Simulation summary

With LDA, we obtain for monoclinic ordered In0.5GaAl0.5O3 in Cm, #8 a theoretical minimum direct energy gap of 2.272 eV.